Calculations on MgCuZn2 (space group Cmmm) with MACE-MPA-0 (machine-learned potential) yield a shear modulus (Hill average) of 31.01 GPa, a Young's modulus (Hill average) of 80.86 GPa, a Poisson's ratio (Hill average) of 0.304, a longitudinal speed of sound in a polycrystal of 4.261 km/s, a transverse speed of sound in a polycrystal of 2.262 km/s and an elastic Debye temperature of 305.4 K. Calculations on Au₂CuAl (space group Cmmm, orthorhombic) with DFT-HSE06 yield a calculated band gap of 0.0 eV.